First-principles data

crystal & space group & case & theory & remark & result \\
\hline
monoclinic Mg6SSe5 & C2/m & - & r2SCAN & - & hole conductivity effective mass (directional harmonic mean) 0.425 m0 \\
tetragonal ScFe4Si2 & P42/mnm & neutral Fe vacancy (V_Fe), 28-atom cell, from the pure elements & r2SCAN & doubtful: it relaxed to a cell whose proportions differ from the given one's by over 8% & defect formation energy 1.54 eV \\
hexagonal Zr5Ge3O & P63/mcm & neutral Zr vacancy (V_Zr) (17-fold site), 36-atom cell & LDA & - & density of states within about 0.4 eV of the Fermi energy 0.443 states/eV per atom \\
hexagonal YbPdPb & P-62m & Au incorporated on the Pd sublattice (Au_Pd) (next to 3 Pb and 6 Yb), 16.7% Au & revTPSS & doubtful & density of states within about 0.4 eV of the Fermi energy 0.466 states/eV per atom \\